Calculated properties

Formula; Space group; System; Functional; Result
CeAgCd2 (110) surface; No. 225; 5.0 Å thick film; MVS; "density of states within about 0.2 eV of the Fermi level 0.439 states/eV per atom; spin polarisation near the Fermi level 26.86 %; largest spin moment on one atom 1.128 μB"
SrMgZnGe2; No. 119; -; PBEsol; "density of states within about 0.2 eV of the Fermi level 0.360 states/eV per atom; shear modulus (Hill average) 29.17 GPa; Young's modulus (Hill average) 74.39 GPa; elastic constant C11 99.70 GPa; elastic constant C12 27.00 GPa; elastic constant C13 38.96 GPa"
RhPt3 (11-20) surface; No. 166; 12.4 Å thick film; r2SCAN; density of states within about 0.2 eV of the Fermi level 1.700 states/eV per atom
Ga2Al; No. 123; -; HSE06; "density of states within about 0.2 eV of the Fermi level 0.356 states/eV per atom; mean Fermi velocity 12.42 10⁵ m/s"